Task: estimate the PBEsol result for a neutral vacant N site (site 2 of 3) in orthorhombic WMnCa2N4 in Pmn21, No. 31 (supercell of 32 atoms).
Answer: total spin magnetic moment of the cell 0.926 μB and maximum site-projected spin moment 3.548 μB

Task: estimate the HSE06 result for a neutral Mg vacancy (6-fold site) in Mg3ZnSn2O8 in Imm2 (28-atom cell).
Answer: computed gap between the highest occupied and lowest unoccupied levels 1.546 eV, total spin magnetic moment of the cell 2 μB and maximum site-projected spin moment 0.451 μB

Task: estimate the HSE06 result for orthorhombic Nb3AsP2(0 1 0) surface in Fdd2, No. 43 (14.3 Å thin film) (remark: doubtful: it includes the strain energy of another functional's geometry).
Answer: E_surf 2.16 J/m²

Q: What does EV93 give for rhombohedral Zn4BeS3Te2(11-20) surface in R3m, No. 160 (3.9 Å thin film)?
A: The conduction band minimum below the vacuum level is 2.51 eV.

Task: estimate the rev-vdW-DF2 result for Bi incorporated on the Se sublattice (site 7 of 7) in monoclinic Sn3TaSSe7 in Pm, No. 6 (Bi doping level: 14.3%) (remark: doubtful: the average over energy may be far from the value at the Fermi level itself, and can even change the other way).
Answer: DOS near E_F (about ±0.4 eV) 0.279 states/eV per atom

Q: What does PBEsol give for tetragonal In2MgSiO6 in I4/m, No. 87 (remark: doubtful)?
A: The hole eff. mass (directional harmonic avg.) is 2.384 mₑ.

Q: What does WC give for the (001) surface of AuAl8 in I4/mmm (8.0 Å film)?
A: The work function φ is 4.42 eV.

Task: estimate the mBEEF result for K incorporated on the Na sublattice in monoclinic ordered CsNa0.5Li1.5As in Pm, No. 6 (1 out of 4) (remark: doubtful: it includes the strain energy of another functional's geometry).
Answer: substitutional energy 0.54 eV

Q: What does r2SCAN+SOC give for orthorhombic Ga2InTlPd8Nb4 in Fmmm, No. 69 (remark: doubtful: it includes the strain energy of another functional's geometry)?
A: The formation energy is -0.34 eV per atom.

Q: What does LDA give for the (11-20) surface of MnFe2Ni in P3m1 (3.7 Å film)?
A: The DOS near E_F (about ±0.2 eV) is 1.026 states/eV per atom, the near-E_F spin polarization is -62.42 % and the maximum site-projected spin moment is 4.159 μB.

Q: What does r2SCAN give for triclinic Ni7PdFe4 in P-1, No. 2?
A: The net magnetic moment μ is 1.44 μB/atom.

Q: What does r2SCAN+rVV10 give for Mo incorporated on the vanadium sublattice (site 2 of 3) in trigonal V5Ba5O14 in P-3m1, No. 164 (1 out of 5)?
A: The DOS near E_F (about ±0.4 eV) is 0.305 states/eV per atom, the near-E_F spin polarization is 90.54 %, the total spin magnetic moment of the cell is 6 μB and the maximum site-projected spin moment is 1.785 μB.

Task: estimate the PBEsol result for a neutral vacant vanadium site (site 1 of 3) in trigonal In2V3TiC2 in P3m1, No. 156 (supercell of 32 atoms).
Answer: DOS near E_F (about ±0.4 eV) 0.584 states/eV per atom

Q: What does MS-PBEl give for a neutral Zr-on-Mo antisite in C15 Mo2Zr in Fd-3m, No. 227 (supercell of 24 atoms)?
A: The DOS near E_F (about ±0.4 eV) is 0.678 states/eV per atom.

Task: estimate the r2SCAN result for tetragonal RuCaBN(1 0 0) surface in P4/nmm, No. 129 (5.4 Å thin film).
Answer: work function φ 3.86 eV

Task: estimate the r2SCAN+D3(BJ) result for a 2D slab of monoclinic ordered Hf0.5Zr0.5SSe in C2/m, No. 12 (1 ML).
Answer: average distance from each atom to its closest neighbor 2.585 angstrom, vertical height h between the lowest and highest atoms 3.180 angstrom, cell parameter a 3.722 angstrom and unit-cell edge length b 6.430 angstrom